Crystal	Space group	Functional	Remark	Onset of direct absorption at 1 per μm [eV]	Calculated onset above band gap [eV]	Onset of direct absorption at 10 per μm [eV]	Direct absorption at 589 nm [per μm]	Efficiency of an ideal solar cell 0.5 μm thick by direct absorption [%]
monoclinic C₆H₁₄F₂MoN₂O₄	C2/c	r2SCAN+rVV10 shifted to the HSE06 gap	-	4.39	0.03	4.74	0.00	0.0
trigonal CsPm(SeO₄)₂	P3̄	r2SCAN shifted to the HSE06 gap	4f levels left out	6.65	0.45	7.37	0.00	0.0
monoclinic Na₅LiNi₂(CO₃)₂(PO₄)₂	Pm	r2SCAN+U shifted to the HSE06 gap	-	5.44	0.06	5.85	0.00	0.0
orthorhombic P₄S₃	Pnma	r2SCAN+rVV10 shifted to the HSE06 gap	-	3.32	0.08	4.32	0.00	2.1
monoclinic Rb₂HoTmS₄	P2/m	r2SCAN+rVV10 shifted to the HSE06 gap	4f levels left out	3.92	0.70	3.99	0.00	0.1
rhombohedral AcHIBr	R3m	r2SCAN+rVV10 shifted to the HSE06 gap	-	4.84	0.14	5.07	0.00	0.0
trigonal BaBeO₂	P3₁21	r2SCAN shifted to the HSE06 gap	-	6.06	0.26	6.53	0.00	0.0
triclinic CsPuSn₂Br₈	P1̄	r2SCAN+rVV10 shifted to the HSE06 gap	-	3.47	0.51	5.05	0.00	1.4
Cu(H2PO2)2	P21/c	r2SCAN+rVV10 shifted to the HSE06 gap	-	4.67	0.46	4.73	0.00	0.0
monoclinic Mn₆(PO₄)₄·H₂O	Cc	r2SCAN+U shifted to the HSE06 gap	-	5.79	1.10	7.03	0.00	0.0
orthorhombic CaCrO₄·H₂O	Pbca	r2SCAN shifted to the HSE06 gap	-	4.34	0.00	4.41	0.00	0.0
monoclinic Ca₃S₂Cl₂	C2/m	r2SCAN+rVV10 shifted to the HSE06 gap	-	4.61	0.31	4.89	0.00	0.0
monoclinic BiCuF₆	C2/m	r2SCAN+rVV10 shifted to the HSE06 gap	-	3.07	0.10	3.17	0.00	3.6
La2GdB10O19	C2	r2SCAN shifted to the HSE06 gap	-	3.75	1.02	7.28	0.00	0.3
C16H20CoN14	P-1	r2SCAN+rVV10 shifted to the HSE06 gap	-	4.09	0.44	4.18	0.00	0.0
orthorhombic IF₇	Aea2	r2SCAN+rVV10 shifted to the HSE06 gap	-	4.86	0.62	5.58	0.00	0.0